Simulation summary

CuPdRhTi (#47), neutral Ti-on-Cu antisite defect, 32-atom cell; r2SCAN+SOC; near-Fermi-level density of states (DOS, window half-width ≈ 0.4 eV): 0.547 states/eV per atom
CuNb8Rh7 (#12), far pair; HSE06; near-Fermi-level density of states (DOS, window half-width ≈ 0.4 eV): 0.683 states/eV per atom
AuCo2Cu3Sn6 (#149), substitutional Fe impurity at the Co site (next to 2 Cu and 6 Sn), 1 in 6; GGA-PBEsol; near-Fermi-level density of states (DOS, window half-width ≈ 0.4 eV): 0.539 states/eV per atom; spin polarization near the Fermi level: -5.86 %; net spin magnetization integrated over the cell: 1.121 Bohr magnetons; maximum local spin moment: 1.306 Bohr magnetons
Nb4CuSi (P4/mcc), Ag substituting for Cu, 1 in 8; r2SCAN+rVV10; near-Fermi-level density of states (DOS, window half-width ≈ 0.4 eV): 0.819 states/eV per atom
LuIr3B2 (P6/mmm); AM05; near-Fermi-level density of states (DOS, window half-width ≈ 0.4 eV): 0.331 states/eV per atom
Ge3SiSn2 (#119); HSE06; near-Fermi-level density of states (DOS, window half-width ≈ 0.4 eV): 0.014 states/eV per atom
RuV2 (#139), substitutional Pd impurity at the Ru site, 1 in 9; r2SCAN+rVV10; near-Fermi-level density of states (DOS, window half-width ≈ 0.4 eV): 0.864 states/eV per atom
Ca6Sc2N2Bi3Sb (C2); GAM; near-Fermi-level density of states (DOS, window half-width ≈ 0.4 eV): 0.145 states/eV per atom; energy relative to the composition-weighted average of Ca3ScNSb2 and Ca3ScNBi2 in their Immm forms: 2.599 meV per atom
MnPt6Rh (#139); OFR2; near-Fermi-level density of states (DOS, window half-width ≈ 0.4 eV): 1.097 states/eV per atom; maximum local spin moment: 3.960 Bohr magnetons
HgSb2 (#164), substitutional Bi impurity at the Sb site, 5.56% Bi; r2SCAN+SOC; near-Fermi-level density of states (DOS, window half-width ≈ 0.4 eV): 0.327 states/eV per atom
D022 Pt3V (#139), substitutional Zr impurity at the Pt site (site 2 of 2), 1 in 27; r²SCAN; near-Fermi-level density of states (DOS, window half-width ≈ 0.4 eV): 0.776 states/eV per atom; spin polarization near the Fermi level: 41.78 %; net spin magnetization integrated over the cell: 10.8 Bohr magnetons; maximum local spin moment: 1.567 Bohr magnetons
AuTa3V8 (#156); r2SCAN+rVV10; near-Fermi-level density of states (DOS, window half-width ≈ 0.4 eV): 0.944 states/eV per atom
Al2Pt3Sr (#191); MS-PBEl; near-Fermi-level density of states (DOS, window half-width ≈ 0.4 eV): 0.310 states/eV per atom
S4Te2VZr2 (#8), neutral vanadium-on-Zr antisite defect (4-fold site), 27-atom cell; r²SCAN; near-Fermi-level density of states (DOS, window half-width ≈ 0.4 eV): 0.383 states/eV per atom; spin polarization near the Fermi level: 59.61 %; net spin magnetization integrated over the cell: 5.375 Bohr magnetons; maximum local spin moment: 1.509 Bohr magnetons
Hf3N8TaZr3 (#166), neutral vacant Zr site, 30-atom cell; r2SCAN+SOC; near-Fermi-level density of states (DOS, window half-width ≈ 0.4 eV): 0.196 states/eV per atom
P2S4Zr5 (#166); r2SCAN-L; near-Fermi-level density of states (DOS, window half-width ≈ 0.4 eV): 0.376 states/eV per atom
CoZnZr (#189); r²SCAN (remark: doubtful: the cells may be in different spin or electronic states, so their differences needn't come from the stated change); near-Fermi-level density of states (DOS, window half-width ≈ 0.4 eV): 0.833 states/eV per atom; polycrystalline shear modulus in the Voigt-Reuss-Hill approximation: 35.37 GPa; E_VRH: 98.29 GPa
Ba2Ga3GeZn4 (#21); r2SCAN+rVV10; near-Fermi-level density of states (DOS, window half-width ≈ 0.4 eV): 0.416 states/eV per atom
Al2Mn3Re (#38); SOGGA; near-Fermi-level density of states (DOS, window half-width ≈ 0.4 eV): 0.683 states/eV per atom; energy relative to the composition-weighted average of Mn2Al and Re2Al in their I4/mmm forms: 21.77 meV per atom
HfNiSi2Ti (#26); HISS; near-Fermi-level density of states (DOS, window half-width ≈ 0.4 eV): 0.298 states/eV per atom; energy relative to the composition-weighted average of Ti2NiSi2 and Hf2NiSi2 in their P4/mbm forms: 8.508 meV per atom
AlAu3Y4 (#25); MS0; near-Fermi-level density of states (DOS, window half-width ≈ 0.4 eV): 0.788 states/eV per atom
tetragonal AsCu3S4, substitutional Ni impurity at the Cu site (site 1 of 2), 1 in 15; r2SCAN+rVV10; near-Fermi-level density of states (DOS, window half-width ≈ 0.4 eV): 0.274 states/eV per atom
C3NS4Y8 (#166), substitutional Cl impurity at the S site (site 2 of 2), 1 in 8; vdW-DF3-opt2; near-Fermi-level density of states (DOS, window half-width ≈ 0.4 eV): 0.194 states/eV per atom
Ba4NZn4 (#139), neutral Zn self-interstitial, 36-atom cell; HSE06; near-Fermi-level density of states (DOS, window half-width ≈ 0.4 eV): 0.567 states/eV per atom